HSE06 gives monoclinic KO2Rb (C2/c, No. 15) (+2.25% uniaxial strain along [001], other dimensions held) a calculated band gap of 3.58 eV. MS0 gives rhombohedral Cu2InSb (R-3m, No. 166) a calculated band gap of 0.00 eV. r2SCAN predicts that pyrochlore Lu2O7Ti2 has a lattice constant a of 9.999 Å, a density of 7.410 g/cm³, a mean distance to the nearest neighbour of 2.008 Å, a shortest distance from Ti to its first shell of neighbours of 1.949 Å and a longest distance from Ti to its first shell of neighbours of 1.949 Å. Experiment gives it a = 10.026 Å (X-ray diffraction) and a density of 7290 kg/m³, or 7.29 g/cm³. r2SCAN gives cubic RhSbV (F-43m, No. 216) (at 5 GPa) a lowest optical phonon at the zone centre (negative if imaginary) of 212.2 cm⁻¹.